First-principles data

We ran r²SCAN ΔSCF on the Cl-Cl pair (Cl_O–Cl_O) in sapphire (Al2O3) (charge +2, atom: Al with 4 O at 1.79 to 1.94 Å and 2 Cl at 2.27 to 2.29 Å, 2.3 Å from the defect) (remark: such values missed their lab check, which had only other elements) and found that its core-level Al 2p binding-energy shift (relative to the perfect crystal) is 0.64 eV, its initial-state part of the Al 2p shift (relative to the perfect crystal) is 0.76 eV and its final-state (screening) part of the Al 2p shift (relative to the perfect crystal) is -0.12 eV.
When Re replacing Al (Re_Al) in AlN (charge 0, atom: Al with 4 N at 1.89 to 1.95 Å, 4.5 Å from the defect) is calculated with PBEsol ΔSCF on r²SCAN geometries (remark: such values missed their lab check, which had only other elements), the core-level Al 2p binding-energy shift (relative to the perfect crystal) is 0.26 eV.